Calculated properties

Formula & Symmetry & Case & Functional & N↑ − N↓ summed over all Be atoms [electrons] & N↑ − N↓ summed over all C atoms [electrons] & N↑ − N↓ summed over all F atoms [electrons] & N↑ − N↓ summed over all Si atoms [electrons] \\
\hline
4H-carborundum & P6$_{3}$mc, hexagonal & Be dopant on a Si site adjacent to F at an interstitial site, 4H phase, S = 1/2 center at the Si h site, net charge 0 e, local symmetry close to Cs & PBEsol on HSE06 geometries & 0.04 & 0.86 & 0.03 & 0.07 \\